Simulation summary

DFT (LDA) predicts that calcium metaplumbate (space group Pm-3m, #221) (remark: doubtful) has an average DOS within approximately ±0.2 eV of the Fermi level of 0.099 states/eV per atom.